{"compound": "YCuZnAl2", "space_group": "I4mm", "system": "neutral Zn vacancy, 25-atom cell", "method": "r2SCAN", "mean outward shift of the defect site's first shell of neighbours [Å]": -0.094, "largest shift of a host atom [Å]": 0.134}
{"compound": "AlGa3Zr3", "system": "thin film exposing the (100) face, approximately 10 Å thick, indexed in the ordered unit cell, with Ge on the outermost Al sites", "method": "LDA", "density of states within about 0.2 eV of the Fermi level [states/eV per atom]": 0.436}
{"compound": "BeSeTe2Zn2", "space_group": "P3m1", "method": "r²SCAN+SOC", "hole mass (harmonic mean over directions) [m_e]": 0.248}
{"compound": "Au3In5Sb", "space_group": "Imm2", "method": "PET-OMAD-S (machine-learned potential)", "remark": "without LO-TO splitting", "highest zone-center phonon frequency [cm-1]": 143}
{"compound": "AuInSc(11-20) surface", "space_group": "P-6m2", "system": "slab thickness = 7.0 Å", "method": "r2SCAN", "density of states within about 0.2 eV of the Fermi level [states/eV per atom]": 0.664}
{"compound": "Nb3Te4", "space_group": "P63/m", "system": "Nb-site vanadium, 1 out of 12", "method": "r²SCAN+D3(BJ)", "remark": "doubtful: it includes the strain energy of another functional's geometry", "substitution energy [eV]": 0.61}
{"compound": "SSb2W(110) surface", "space_group": "C2/m", "system": "slab thickness = 12.5 Å", "method": "N12", "remark": "doubtful: it includes the strain energy of another functional's geometry", "surface energy [J/m2]": 0.89}
{"compound": "AlAs2Ga4P3(11-20) surface", "space_group": "R3m", "system": "slab thickness = 7.8 Å", "method": "PBEsol", "surface energy [J/m2]": 0.80}
{"compound": "LiCl", "space_group": "P42/mnm", "system": "(110) surface, 11.6 Å film", "method": "HSE06", "ionization energy [eV]": 6.81}
{"compound": "B8P2As2BiSb3", "space_group": "Pm", "method": "r2SCAN", "volume [Å³/atom]": 15.7}
{"compound": "MoS2Se2W", "space_group": "P-6m2", "system": "point defect Cl_{S}, 1 out of 8", "method": "GFN1-xTB (tight binding)", "remark": "doubtful: it relaxed to a cell whose proportions differ from the given one's by over 8%", "calculated gap between filled and empty levels [eV]": 0.000}
{"compound": "AlCoNiRu(100) surface", "space_group": "I-4m2", "system": "slab thickness = 5.4 Å", "method": "r2SCAN", "net magnetic moment [μB/atom]": 0.90}